Relaxed structures from a DFT study of Ge on Al's site in GaAl3P4 (P-43m)

They can include metastable forms and reference structures, such as a clean host or a free molecule. Learned potentials proposed many of the starting structures, and made any amorphous part.

A periodic cell (Al17Ga6GeP24, charge +1), relaxed in r2SCAN:
48
Lattice="-5.4726 -5.4726 5.4726 -5.4726 5.4726 5.4726 -5.4726 0 -10.9453" pbc="T T T"
P -6.839 1.379 -6.843
Al -8.202 -2.704 -5.484
Ga -10.926 0.006 -5.484
Ga -5.44 0.001 -5.469
Al -8.218 2.769 -5.462
P -9.58 -4.095 -4.104
P -12.31 -1.374 -4.098
P -6.831 -1.361 -4.115
P -9.574 1.369 -4.11
Al -8.199 0.004 -2.761
Ge -10.946 -2.737 -2.737
Al -13.694 0.006 -2.712
Al -2.736 -0.004 -2.736
Al -10.946 2.738 -2.736
Al -5.481 2.734 -2.721
P -9.583 -1.374 -1.375
P -4.102 -1.371 -1.373
P -12.319 1.37 -1.363
P -6.853 1.356 -1.365
P -9.576 4.095 -1.367
Al -8.2 -2.764 0.005
Ga -10.967 0.007 0.012
Ga -5.474 -0.01 -0.007
Ga -0.035 0 -0.003
Al -8.206 2.731 0.005
P -9.58 -4.097 1.379
P -12.322 -1.358 1.382
P -6.848 -1.372 1.358
P -9.572 1.355 1.363
P -4.12 1.372 1.37
P -6.845 4.1 1.373
Al -5.468 -2.738 2.72
Al -8.211 -0.013 2.736
Al -2.744 0.002 2.704
Al -10.934 2.734 2.728
Al -5.486 2.733 2.747
Al -13.679 0.001 2.77
P -6.839 -4.096 4.094
P -9.575 -1.372 4.114
P -4.099 -1.359 4.091
P -12.301 1.371 4.102
P -6.851 1.354 4.112
P -4.116 4.112 4.115
Al -8.221 -2.764 5.466
Ga -10.947 -0.01 5.479
Al -8.216 2.732 5.469
P -9.569 1.356 6.838
P -6.845 4.095 6.842

A periodic cell (Al17Ga6GeP24, charge -1), relaxed in r2SCAN with forces of up to 0.14 eV/Å left:
48
Lattice="-5.4726 -5.4726 5.4726 -5.4726 5.4726 5.4726 -5.4726 0 -10.9453" pbc="T T T"
P -6.873 1.327 -6.815
Al -8.202 -2.733 -5.476
Ga -5.47 -0.014 -5.464
Al -8.212 2.742 -5.477
P -9.53 -4.163 -4.147
P -6.848 -1.373 -4.095
P -9.577 1.366 -4.109
P -4.101 1.365 -4.102
Ge -10.938 -2.727 -2.747
Al -5.475 -2.738 -2.726
Al -8.203 0.009 -2.741
Al -2.736 0 -2.736
Al -10.946 2.745 -2.738
Al -5.466 2.73 -2.74
P -6.847 -4.1 -1.363
P -4.104 -1.373 -1.369
P -12.31 1.365 -1.368
P -6.843 1.382 -1.367
P -9.575 4.103 -1.372
P -9.54 -1.33 -1.33
Al -8.206 -2.74 0.011
Ga -10.947 -0.004 0.013
Ga -5.477 0.005 -0.001
Al -8.21 2.736 0.003
P -12.31 -1.384 1.367
P -6.848 -1.363 1.379
P -1.373 -1.368 1.371
P -9.578 1.386 1.375
P -4.107 1.369 1.368
P -6.841 4.099 1.368
Al -5.484 -2.738 2.74
Al -13.667 -0.014 2.739
Al -8.214 0.014 2.737
Al -2.749 -0.011 2.734
Al -5.476 2.729 2.728
P -6.848 -4.103 4.105
P -9.574 -1.369 4.095
P -4.108 -1.38 4.106
P -6.848 1.38 4.103
P -4.104 4.095 4.094
Al -8.219 -2.741 5.469
Ga -10.942 0.007 5.472
Ga -5.475 -0.006 5.464
Al -8.214 2.735 5.472
Ga -5.477 5.456 5.458
P -6.895 -1.328 6.815
P -9.582 1.384 6.844
Al -8.223 0.01 8.218

A periodic cell (Al17Ga6GeP24, charge -1, atomic moments summing to 0.6 μB), relaxed in r2SCAN with forces of up to 0.12 eV/Å left:
48
Lattice="-5.4726 -5.4726 5.4726 -5.4726 5.4726 5.4726 -5.4726 0 -10.9453" pbc="T T T"
P -6.855 1.348 -6.831
Al -8.206 -2.728 -5.476
Ga -5.449 -0.001 -5.463
Al -8.211 2.746 -5.473
P -9.56 -4.13 -4.119
P -6.84 -1.365 -4.107
P -9.572 1.374 -4.109
Ge -10.944 -2.758 -2.74
Al -5.475 -2.735 -2.741
Al -8.198 0.012 -2.748
Al -2.738 -0.014 -2.735
Al -10.945 2.734 -2.738
Al -5.477 2.737 -2.735
P -6.833 -4.101 -1.363
P -4.107 -1.376 -1.37
P -9.568 -1.348 -1.361
P -12.319 1.373 -1.366
P -6.845 1.369 -1.367
P -9.573 4.101 -1.372
Al -8.211 -2.745 -0.004
Ga -10.958 0.01 0.011
Ga -5.479 -0.016 -0.003
Ga -0.024 -0.002 -0.013
Al -8.21 2.736 -0.001
P -9.572 -4.1 1.377
P -12.317 -1.37 1.373
P -6.854 -1.372 1.369
P -1.374 -1.372 1.371
P -9.574 1.371 1.369
P -4.117 1.371 1.366
P -6.844 4.096 1.372
Al -5.473 -2.735 2.735
Al -8.212 -0.008 2.737
Al -2.752 0.001 2.715
Al -5.474 2.736 2.743
Al -13.667 0.001 2.758
P -6.849 -4.099 4.097
P -9.57 -1.374 4.107
P -4.102 -1.369 4.098
P -6.849 1.368 4.107
P -4.107 4.106 4.104
Al -8.211 -2.746 5.479
Ga -10.943 -0.016 5.477
Ga -5.463 0.009 5.462
Al -8.211 2.736 5.475
P -6.858 -1.349 6.838
P -9.577 1.371 6.841
Al -8.224 0.013 8.221

A periodic cell (Al17Ga6GeP24, charge -3), relaxed in r2SCAN with forces of up to 0.11 eV/Å left:
48
Lattice="-5.4726 -5.4726 5.4726 -5.4726 5.4726 5.4726 -5.4726 0 -10.9453" pbc="T T T"
P -6.889 1.32 -6.809
Al -8.204 -2.749 -5.473
Ga -5.473 -0.002 -5.463
Al -8.211 2.725 -5.476
P -9.524 -4.166 -4.148
P -6.852 -1.37 -4.09
P -9.575 1.381 -4.102
Ge -10.939 -2.781 -2.745
Al -5.485 -2.73 -2.733
Al -8.197 0.026 -2.73
Al -2.74 -0.024 -2.734
Al -10.946 2.731 -2.737
P -6.843 -4.101 -1.363
P -4.106 -1.381 -1.366
P -12.317 1.379 -1.372
P -6.833 1.382 -1.366
P -9.571 4.107 -1.375
P -9.533 -1.313 -1.333
Al -8.213 -2.722 -0.005
Ga -10.945 0.016 0.008
Ga -5.476 -0.026 0.001
Al -8.216 2.74 -0.008
P -9.568 -4.109 1.367
P -12.308 -1.381 1.365
P -6.851 -1.37 1.384
P -1.373 -1.365 1.372
P -9.575 1.385 1.378
P -4.107 1.368 1.366
P -6.846 4.093 1.372
Al -10.944 -2.736 2.72
Al -13.658 -0.003 2.741
Al -8.214 -0.01 2.739
Al -2.758 -0.002 2.731
Al -5.465 2.738 2.735
Al -5.479 -2.733 2.752
P -6.854 -4.106 4.106
P -9.576 -1.374 4.095
P -4.108 -1.38 4.106
P -6.847 1.379 4.1
Al -8.211 -2.725 5.482
Ga -10.945 -0.024 5.473
Ga -5.475 0.012 5.467
Al -8.205 2.739 5.484
Ga -5.474 5.467 5.453
P -6.897 -1.317 6.813
P -9.59 1.384 6.842
Al -8.226 0.025 8.204
P -9.569 -1.376 9.559

A periodic cell (Al17Ga6GeP24, charge -2, atomic moments summing to 0.2 μB), relaxed in r2SCAN with forces of up to 0.18 eV/Å left:
48
Lattice="-5.4726 -5.4726 5.4726 -5.4726 5.4726 5.4726 -5.4726 0 -10.9453" pbc="T T T"
P -6.867 1.33 -6.821
Al -8.205 -2.737 -5.472
Ga -5.46 -0.004 -5.461
Al -8.207 2.738 -5.481
P -9.537 -4.159 -4.139
P -6.845 -1.369 -4.098
P -9.571 1.377 -4.11
Ge -10.938 -2.753 -2.748
Al -5.476 -2.735 -2.733
Al -8.204 0.012 -2.743
Al -2.736 -0.013 -2.735
Al -10.944 2.739 -2.739
Al -5.468 2.732 -2.737
P -6.838 -4.102 -1.364
P -4.107 -1.374 -1.368
P -12.316 1.376 -1.369
P -6.847 1.377 -1.37
P -9.572 4.103 -1.373
P -9.552 -1.331 -1.34
Al -8.21 -2.738 -0.002
Ga -10.958 0.004 0.012
Ga -5.482 -0.007 -0.002
Al -8.212 2.737 -0.001
P -9.568 -4.103 1.376
P -12.312 -1.385 1.373
P -6.856 -1.366 1.376
P -1.375 -1.369 1.372
P -9.579 1.381 1.37
P -4.113 1.368 1.368
P -6.842 4.097 1.369
Al -5.482 -2.735 2.738
Al -13.662 -0.008 2.746
Al -8.212 0.006 2.736
Al -2.753 -0.004 2.728
Al -5.475 2.733 2.734
P -6.853 -4.099 4.101
P -9.568 -1.369 4.098
P -4.105 -1.381 4.102
P -6.845 1.375 4.108
P -4.106 4.098 4.096
Al -8.215 -2.739 5.479
Ga -10.939 -0.007 5.475
Ga -5.465 0.001 5.466
Al -8.211 2.737 5.475
Ga -5.487 5.464 5.456
P -6.884 -1.33 6.824
P -9.579 1.382 6.845
Al -8.224 0.014 8.22

A periodic cell (Al17Ga6GeP24, atomic moments summing to 0.3 μB), relaxed in r2SCAN with forces of up to 0.11 eV/Å left:
48
Lattice="-5.4726 -5.4726 5.4726 -5.4726 5.4726 5.4726 -5.4726 0 -10.9453" pbc="T T T"
P -6.85 1.355 -6.832
Al -8.205 -2.716 -5.478
Ga -10.93 -0.002 -5.482
Ga -5.451 -0.007 -5.465
Al -8.212 2.759 -5.471
P -9.563 -4.123 -4.12
P -6.836 -1.368 -4.107
P -9.573 1.372 -4.111
Al -8.204 0.003 -2.756
Ge -10.944 -2.73 -2.74
Al -13.693 0.004 -2.715
Al -2.737 -0.001 -2.736
Al -10.945 2.744 -2.738
Al -5.472 2.73 -2.725
P -9.566 -1.357 -1.355
P -4.105 -1.369 -1.371
P -12.316 1.371 -1.365
P -6.854 1.366 -1.369
P -9.574 4.098 -1.368
Al -8.201 -2.755 0.007
Ga -10.964 -0.001 0.011
Ga -5.477 0.003 -0.005
Ga -0.024 -0.008 -0.008
Al -8.206 2.732 0.006
P -9.577 -4.1 1.376
P -12.316 -1.373 1.379
P -6.848 -1.365 1.365
P -9.576 1.366 1.364
P -4.115 1.369 1.373
P -6.842 4.103 1.369
Al -5.478 -2.74 2.725
Al -8.21 0.004 2.736
Al -2.744 -0.005 2.719
Al -10.938 2.733 2.735
Al -5.485 2.731 2.738
Al -13.675 -0.006 2.755
P -6.845 -4.098 4.099
P -9.572 -1.366 4.106
P -4.104 -1.372 4.094
P -12.308 1.371 4.103
P -6.846 1.364 4.112
P -4.114 4.103 4.106
Al -8.222 -2.755 5.469
Ga -10.942 0.002 5.477
Al -8.216 2.733 5.468
P -6.861 -1.356 6.833
P -9.57 1.368 6.843
P -6.847 4.098 6.842

A periodic cell (Al17Ga6GeP24, charge -1), relaxed in r2SCAN with forces of up to 0.12 eV/Å left:
48
Lattice="-5.4726 -5.4726 5.4726 -5.4726 5.4726 5.4726 -5.4726 0 -10.9453" pbc="T T T"
Al -8.192 0.02 -8.22
P -6.862 1.326 -6.74
Al -8.207 -2.703 -5.46
Ga -10.896 0.042 -5.484
Ga -5.443 -0.009 -5.422
Al -8.185 2.764 -5.439
P -9.543 -4.143 -4.14
P -6.845 -1.356 -4.07
P -9.545 1.383 -4.088
P -12.294 4.09 -4.105
Ge -11.705 -3.46 -3.451
Al -5.48 -2.74 -2.726
Al -13.665 0.035 -2.714
Al -8.245 -0.029 -2.661
Al -2.732 0.016 -2.726
Al -10.946 2.722 -2.729
P -9.637 -1.414 -1.419
P -4.1 -1.369 -1.368
P -6.843 1.38 -1.36
P -9.574 4.106 -1.356
P -6.848 -4.082 -1.338
P -12.311 1.386 -1.332
Al -8.254 -2.658 -0.028
Ga -10.871 -0.023 -0.026
Ga -5.485 -0.002 0
Al -8.201 2.744 0.012
P -9.556 -4.084 1.385
P -6.849 -1.357 1.38
P -12.302 -1.33 1.389
P -9.565 1.388 1.386
P -4.128 1.366 1.363
P -6.842 4.122 1.373
Al -10.954 -2.728 2.738
Al -5.482 -2.732 2.734
Al -8.213 0.006 2.747
Al -5.48 2.73 2.715
Al -13.673 0.016 2.77
P -6.822 -4.106 4.101
P -9.58 -1.373 4.105
P -4.103 -1.369 4.088
P -6.836 1.379 4.102
P -4.066 4.058 4.06
Ga -5.432 5.418 5.419
Al -8.197 -2.74 5.489
Ga -10.937 0.01 5.473
Al -8.2 2.737 5.481
P -6.861 -1.268 6.795
P -9.572 1.381 6.853

A periodic cell (Al35Ga12GeP48, charge +1), relaxed in r2SCAN:
96
Lattice="5.4726 10.9453 5.4726 5.4726 5.4726 -10.9453 -5.4726 10.9453 -5.4726" pbc="T T T"
P 1.365 17.797 -15.041
Al 2.746 16.411 -13.649
P 1.368 15.041 -12.312
P 4.094 23.255 -12.314
Al 2.744 13.68 -10.936
Ga 0.03 16.413 -10.935
Al 2.746 19.128 -10.933
P 4.112 9.574 -9.57
P 1.372 12.311 -9.575
P 6.843 12.325 -9.573
P -1.368 15.058 -9.588
P 4.105 15.054 -9.577
P 1.372 17.79 -9.565
P 4.098 20.526 -9.584
Ge 5.474 8.209 -8.208
Al 2.727 10.957 -8.182
Al 0.001 13.686 -8.204
Al 5.474 13.694 -8.207
Al 2.743 16.414 -8.199
Al 0.003 19.157 -8.197
Al 5.473 19.153 -8.209
Al 2.735 21.886 -8.205
Al 5.473 24.618 -8.209
P 4.108 6.853 -6.849
P 1.362 9.581 -6.842
P 6.833 9.572 -6.847
P -1.383 12.317 -6.838
P 4.102 12.326 -6.845
P 1.368 15.053 -6.837
P 6.843 15.054 -6.84
P 4.099 17.797 -6.841
P 1.37 20.525 -6.839
P 6.847 20.527 -6.834
P 4.098 23.264 -6.844
Al -2.739 8.21 -5.472
Al 2.728 8.242 -5.461
Ga -0.002 10.955 -5.467
Ga 5.448 10.961 -5.463
Al -2.726 13.715 -5.48
Al 2.736 13.69 -5.465
Al 8.203 13.679 -5.479
Ga 0.004 16.428 -5.472
Ga 5.467 16.42 -5.478
Ga 10.915 16.415 -5.48
Al 8.199 19.13 -5.481
Al 2.733 19.157 -5.466
Ga 5.467 21.893 -5.473
P 1.375 6.844 -4.113
P -1.38 9.588 -4.104
P 4.109 9.58 -4.097
P 1.374 12.317 -4.103
P 6.847 12.31 -4.107
P 9.576 15.042 -4.105
P -1.361 15.052 -4.1
P 4.108 15.055 -4.104
P 1.37 17.791 -4.095
P 6.835 17.794 -4.103
P 4.102 20.528 -4.103
Al 8.201 16.412 -2.767
Al 2.743 5.479 -2.739
Al 0.004 8.216 -2.737
Al 2.739 10.952 -2.73
Al 0.013 13.685 -2.734
Al 5.477 13.686 -2.739
Al 2.737 16.417 -2.735
Al -0.005 19.157 -2.734
Al 5.462 19.158 -2.736
Al 2.729 21.889 -2.737
P 1.367 4.109 -1.376
P -1.372 6.841 -1.37
P 4.1 6.846 -1.37
P 1.371 9.581 -1.369
P -1.363 12.321 -1.37
P 4.109 12.322 -1.372
P 1.37 15.053 -1.366
P 6.854 15.062 -1.372
P 4.099 17.793 -1.371
P 1.362 20.532 -1.357
Ga 0.025 5.489 -0.01
Al 2.742 8.217 -0.001
Ga 0.006 10.946 0.005
Ga 5.473 10.948 0.001
Al 2.741 13.684 -0.003
Al 8.207 13.682 -0.002
Ga 0.003 16.419 -0.001
Ga 5.469 16.421 -0.006
P 4.104 9.581 1.37
P 1.373 12.322 1.368
P 6.843 12.318 1.37
P 4.104 15.055 1.366
P 1.371 17.789 1.369
Al 2.746 5.482 2.711
Al 2.731 10.943 2.73
Al 5.473 13.686 2.725
Al 2.736 16.415 2.733
P 4.1 12.321 4.093

A periodic cell (Al35Ga12GeP48, atomic moments summing to 0.4 μB), relaxed in r2SCAN:
96
Lattice="5.4726 10.9453 5.4726 5.4726 5.4726 -10.9453 -5.4726 10.9453 -5.4726" pbc="T T T"
Al 2.737 10.94 -13.675
Al 0.002 13.681 -13.68
P 4.096 12.306 -12.299
P 1.367 15.062 -12.319
Ga 0.003 10.946 -10.945
Al -2.737 13.679 -10.943
Al 2.733 13.681 -10.946
Ga -0.006 16.415 -10.936
Ga 5.473 16.418 -10.943
Al 2.739 19.143 -10.944
Ga 5.471 21.892 -10.944
P 4.1 9.584 -9.576
P 1.384 12.306 -9.578
P -1.368 15.045 -9.575
P 4.101 15.049 -9.58
P 1.364 17.792 -9.578
P 4.1 20.52 -9.58
Al -0.003 8.211 -8.204
Ge 5.482 8.163 -8.197
Al -2.733 10.946 -8.204
Al 2.737 10.943 -8.19
Al 0.015 13.676 -8.218
Al 5.474 13.688 -8.209
Al 2.735 16.415 -8.213
Al 5.472 19.148 -8.208
Al 2.735 21.888 -8.21
P -1.363 12.325 -6.858
P 4.027 6.826 -6.794
P 1.363 9.58 -6.837
P 6.855 9.605 -6.836
P 4.1 12.326 -6.845
P 6.845 15.048 -6.839
P 1.37 15.052 -6.846
P 4.096 17.789 -6.845
P 1.37 20.523 -6.842
P 6.845 20.515 -6.836
P 4.1 23.262 -6.844
Ga 0.003 5.471 -5.467
Al -2.734 8.205 -5.468
Ga -0.009 10.949 -5.475
Ga 5.457 10.952 -5.473
Al -2.711 13.695 -5.497
Al 2.732 13.684 -5.471
Al 8.213 13.682 -5.469
Ga 0.007 16.425 -5.477
Ga 5.468 16.416 -5.476
Al 8.207 19.136 -5.47
Al 2.737 19.155 -5.47
Al 2.705 8.22 -5.446
P -4.04 12.3 -4.158
P 1.357 6.846 -4.09
P -1.365 9.571 -4.103
P 4.097 9.579 -4.103
P 1.366 12.315 -4.104
P 6.843 12.313 -4.106
P 4.104 15.048 -4.103
P -1.364 15.056 -4.112
P 9.578 15.061 -4.097
P 1.375 17.789 -4.1
P 6.835 17.786 -4.1
P 4.105 20.525 -4.103
Al 0.006 2.739 -2.74
Al 2.737 5.473 -2.744
Al -0.009 8.199 -2.723
Al 5.47 8.212 -2.734
Al -2.718 10.935 -2.736
Al 2.728 10.941 -2.733
Al 0.002 13.685 -2.74
Al 5.468 13.673 -2.733
Al 2.739 16.414 -2.733
Al 8.184 16.405 -2.734
Al 0.004 19.153 -2.735
P 1.376 4.106 -1.375
P 4.099 6.845 -1.375
P 1.363 9.576 -1.369
P -1.369 12.319 -1.376
P 4.096 12.311 -1.37
P 6.835 15.04 -1.366
P 1.368 15.051 -1.367
P -1.373 17.788 -1.374
P 4.104 17.787 -1.368
P 1.374 20.52 -1.367
Ga 0.02 5.47 0.006
Al 2.737 8.213 -0.002
Ga 5.473 10.945 0.002
Al 2.736 13.68 0.001
P 1.372 6.852 1.371
P 4.105 9.576 1.371
P 1.372 12.315 1.372
P 6.845 12.314 1.373
P 4.1 15.049 1.371
P 1.372 17.786 1.373
Al 2.742 5.478 2.719
Al 2.736 10.941 2.737
P 4.105 12.32 4.098
Ga 5.475 10.944 5.462

A periodic cell (Al17Ga6GeP24, charge +1), relaxed in HSE06:
48
Lattice="-5.4726 -5.4726 5.4726 -5.4726 5.4726 5.4726 -5.4726 0 -10.9453" pbc="T T T"
P -6.831 1.386 -6.853
Al -8.205 -2.707 -5.481
Ga -10.927 0.005 -5.483
Ga -5.444 -0.003 -5.469
Al -8.215 2.767 -5.464
P -9.588 -4.087 -4.09
P -12.308 -1.38 -4.09
P -6.838 -1.363 -4.111
P -9.573 1.373 -4.11
Al -8.202 0.008 -2.76
Ge -10.948 -2.731 -2.737
Al -13.694 0.008 -2.712
Al -2.739 -0.005 -2.736
Al -10.947 2.739 -2.736
Al -5.478 2.732 -2.723
P -9.587 -1.382 -1.382
P -4.101 -1.375 -1.373
P -12.322 1.372 -1.363
P -6.855 1.36 -1.368
P -9.574 4.098 -1.372
Al -8.199 -2.761 0.008
Ga -10.967 0.005 0.01
Ga -5.475 -0.009 -0.008
Ga -0.03 0 -0.005
Al -8.209 2.731 0.005
P -9.579 -4.099 1.375
P -12.321 -1.363 1.38
P -6.846 -1.373 1.362
P -9.572 1.356 1.363
P -4.115 1.37 1.371
P -6.848 4.1 1.373
Al -5.47 -2.74 2.725
Al -8.21 -0.011 2.736
Al -2.743 0.001 2.707
Al -10.937 2.733 2.729
Al -5.485 2.734 2.742
Al -13.675 0.002 2.765
P -6.844 -4.099 4.097
P -9.573 -1.374 4.111
P -4.098 -1.362 4.092
P -12.306 1.372 4.104
P -6.847 1.356 4.109
P -4.112 4.108 4.112
Al -8.222 -2.762 5.467
Ga -10.945 -0.01 5.479
Al -8.212 2.731 5.469
P -9.568 1.36 6.841
P -6.845 4.098 6.842

A periodic cell (Al17Ga6GeP24, net moment 1 μB), relaxed in HSE06:
48
Lattice="-5.4726 -5.4726 5.4726 -5.4726 5.4726 5.4726 -5.4726 0 -10.9453" pbc="T T T"
P -6.85 1.355 -6.832
Al -8.205 -2.716 -5.478
Ga -10.93 -0.002 -5.482
Ga -5.451 -0.007 -5.465
Al -8.212 2.759 -5.471
P -9.563 -4.123 -4.12
P -6.836 -1.368 -4.107
P -9.573 1.372 -4.111
Al -8.204 0.003 -2.756
Ge -10.944 -2.73 -2.74
Al -13.693 0.004 -2.715
Al -2.737 -0.001 -2.736
Al -10.945 2.744 -2.738
Al -5.472 2.73 -2.725
P -9.566 -1.357 -1.355
P -4.105 -1.369 -1.371
P -12.316 1.371 -1.365
P -6.854 1.366 -1.369
P -9.574 4.098 -1.368
Al -8.201 -2.755 0.007
Ga -10.964 -0.001 0.011
Ga -5.477 0.003 -0.005
Ga -0.024 -0.008 -0.008
Al -8.206 2.732 0.006
P -9.577 -4.1 1.376
P -12.316 -1.373 1.379
P -6.848 -1.365 1.365
P -9.576 1.366 1.364
P -4.115 1.369 1.373
P -6.842 4.103 1.369
Al -5.478 -2.74 2.725
Al -8.21 0.004 2.736
Al -2.744 -0.005 2.719
Al -10.938 2.733 2.735
Al -5.485 2.731 2.738
Al -13.675 -0.006 2.755
P -6.845 -4.098 4.099
P -9.572 -1.366 4.106
P -4.104 -1.372 4.094
P -12.308 1.371 4.103
P -6.846 1.364 4.112
P -4.114 4.103 4.106
Al -8.222 -2.755 5.469
Ga -10.942 0.002 5.477
Al -8.216 2.733 5.468
P -6.861 -1.356 6.833
P -9.57 1.368 6.843
P -6.847 4.098 6.842

A periodic cell (Al17Ga6GeP24, charge -1), relaxed in HSE06:
48
Lattice="-5.4726 -5.4726 5.4726 -5.4726 5.4726 5.4726 -5.4726 0 -10.9453" pbc="T T T"
P -6.866 1.326 -6.816
Al -8.204 -2.734 -5.466
Ga -10.932 -0.011 -5.478
Ga -5.464 -0.013 -5.463
Al -8.206 2.743 -5.485
P -9.536 -4.167 -4.147
P -6.838 -1.377 -4.092
P -9.572 1.379 -4.11
Ge -10.938 -2.716 -2.749
Al -13.692 0.003 -2.721
Al -8.212 -0.001 -2.747
Al -2.736 -0.001 -2.734
Al -5.462 2.726 -2.731
Al -10.943 2.752 -2.74
P -6.845 -4.105 -1.368
P -4.111 -1.364 -1.365
P -12.314 1.38 -1.373
P -6.857 1.377 -1.378
P -9.567 4.099 -1.369
P -9.54 -1.328 -1.318
Al -8.203 -2.741 0.009
Ga -10.965 -0.006 0.01
Ga -5.485 0.016 -0.001
Al -8.207 2.734 0.008
P -9.57 -4.105 1.375
P -12.309 -1.397 1.378
P -6.852 -1.357 1.378
P -1.38 -1.373 1.369
P -9.586 1.381 1.366
P -4.105 1.366 1.373
P -6.837 4.107 1.364
Al -5.49 -2.739 2.734
Al -13.669 -0.015 2.733
Al -8.21 0.028 2.736
Al -2.746 -0.013 2.74
Al -10.942 2.731 2.749
Al -5.483 2.725 2.725
P -6.851 -4.101 4.103
P -9.568 -1.359 4.09
P -4.106 -1.394 4.099
P -6.839 1.376 4.116
P -4.113 4.087 4.09
Al -8.224 -2.741 5.468
Ga -10.934 0.015 5.473
Al -8.218 2.735 5.468
Ga -5.482 5.453 5.457
P -6.901 -1.326 6.805
P -9.572 1.384 6.854

A periodic cell (Al17Ga6GeP24, charge -3), relaxed in HSE06:
48
Lattice="-5.4726 -5.4726 5.4726 -5.4726 5.4726 5.4726 -5.4726 0 -10.9453" pbc="T T T"
P -6.841 -1.361 -9.565
P -9.569 -1.384 -6.832
P -6.886 1.303 -6.809
Al -8.205 -2.764 -5.464
Ga -5.457 0.008 -5.454
Al -8.212 2.71 -5.484
P -9.528 -4.183 -4.146
P -6.849 -1.367 -4.1
P -9.572 1.373 -4.1
Ge -10.94 -2.787 -2.744
Al -5.491 -2.726 -2.735
Al -8.191 0.024 -2.726
Al -2.739 -0.037 -2.734
Al -10.945 2.721 -2.738
P -6.831 -4.101 -1.351
P -4.111 -1.386 -1.362
P -12.319 1.374 -1.374
P -6.83 1.388 -1.366
P -9.576 4.111 -1.384
P -9.539 -1.304 -1.332
Al -8.218 -2.716 -0.013
Ga -10.947 0.021 0.014
Ga -5.49 -0.037 0.003
Al -8.222 2.745 -0.015
P -9.554 -4.098 1.382
P -12.319 -1.384 1.357
P -6.857 -1.382 1.392
P -9.575 1.393 1.38
P -4.119 1.369 1.352
P -6.843 4.085 1.368
Al -10.951 -2.729 2.715
Al -13.649 0.002 2.746
Al -8.213 -0.007 2.737
Al -2.767 0.004 2.725
Al -5.459 2.741 2.737
Al -5.471 -2.727 2.758
P -6.867 -4.096 4.093
P -9.568 -1.383 4.087
P -6.849 1.386 4.098
Ga -5.488 -5.469 5.445
Al -8.205 -2.717 5.491
Ga -10.934 -0.037 5.472
Ga -5.473 0.016 5.461
Al -8.2 2.746 5.489
P -6.891 -1.306 6.815
P -9.591 1.39 6.838
Al -8.233 0.025 8.201
P -9.571 -1.373 9.567

A periodic cell (Al17Ga6GeP24, charge -2, net moment 1 μB), relaxed in HSE06:
48
Lattice="-5.4726 -5.4726 5.4726 -5.4726 5.4726 5.4726 -5.4726 0 -10.9453" pbc="T T T"
P -6.867 1.33 -6.821
Al -8.205 -2.737 -5.472
Ga -5.46 -0.004 -5.461
Al -8.207 2.738 -5.481
P -9.537 -4.159 -4.139
P -6.845 -1.369 -4.098
P -9.571 1.377 -4.11
Ge -10.938 -2.753 -2.748
Al -5.476 -2.735 -2.733
Al -8.204 0.012 -2.743
Al -2.736 -0.013 -2.735
Al -10.944 2.739 -2.739
Al -5.468 2.732 -2.737
P -6.838 -4.102 -1.364
P -4.107 -1.374 -1.368
P -12.316 1.376 -1.369
P -6.847 1.377 -1.37
P -9.572 4.103 -1.373
P -9.552 -1.331 -1.34
Al -8.21 -2.738 -0.002
Ga -10.958 0.004 0.012
Ga -5.482 -0.007 -0.002
Al -8.212 2.737 -0.001
P -9.568 -4.103 1.376
P -12.312 -1.385 1.373
P -6.856 -1.366 1.376
P -1.375 -1.369 1.372
P -9.579 1.381 1.37
P -4.113 1.368 1.368
P -6.842 4.097 1.369
Al -5.482 -2.735 2.738
Al -13.662 -0.008 2.746
Al -8.212 0.006 2.736
Al -2.753 -0.004 2.728
Al -5.475 2.733 2.734
P -6.853 -4.099 4.101
P -9.568 -1.369 4.098
P -4.105 -1.381 4.102
P -6.845 1.375 4.108
P -4.106 4.098 4.096
Al -8.215 -2.739 5.479
Ga -10.939 -0.007 5.475
Ga -5.465 0.001 5.466
Al -8.211 2.737 5.475
Ga -5.487 5.464 5.456
P -6.884 -1.33 6.824
P -9.579 1.382 6.845
Al -8.224 0.014 8.22

A periodic cell (Al17Ga6GeP24, charge -1, net moment 2 μB), relaxed in HSE06:
48
Lattice="-5.4726 -5.4726 5.4726 -5.4726 5.4726 5.4726 -5.4726 0 -10.9453" pbc="T T T"
P -6.855 1.348 -6.831
Al -8.206 -2.728 -5.476
Ga -5.449 -0.001 -5.463
Al -8.211 2.746 -5.473
P -9.56 -4.13 -4.119
P -6.84 -1.365 -4.107
P -9.572 1.374 -4.109
Ge -10.944 -2.758 -2.74
Al -5.475 -2.735 -2.741
Al -8.198 0.012 -2.748
Al -2.738 -0.014 -2.735
Al -10.945 2.734 -2.738
Al -5.477 2.737 -2.735
P -6.833 -4.101 -1.363
P -4.107 -1.376 -1.37
P -9.568 -1.348 -1.361
P -12.319 1.373 -1.366
P -6.845 1.369 -1.367
P -9.573 4.101 -1.372
Al -8.211 -2.745 -0.004
Ga -10.958 0.01 0.011
Ga -5.479 -0.016 -0.003
Ga -0.024 -0.002 -0.013
Al -8.21 2.736 -0.001
P -9.572 -4.1 1.377
P -12.317 -1.37 1.373
P -6.854 -1.372 1.369
P -1.374 -1.372 1.371
P -9.574 1.371 1.369
P -4.117 1.371 1.366
P -6.844 4.096 1.372
Al -5.473 -2.735 2.735
Al -8.212 -0.008 2.737
Al -2.752 0.001 2.715
Al -5.474 2.736 2.743
Al -13.667 0.001 2.758
P -6.849 -4.099 4.097
P -9.57 -1.374 4.107
P -4.102 -1.369 4.098
P -6.849 1.368 4.107
P -4.107 4.106 4.104
Al -8.211 -2.746 5.479
Ga -10.943 -0.016 5.477
Ga -5.463 0.009 5.462
Al -8.211 2.736 5.475
P -6.858 -1.349 6.838
P -9.577 1.371 6.841
Al -8.224 0.013 8.221
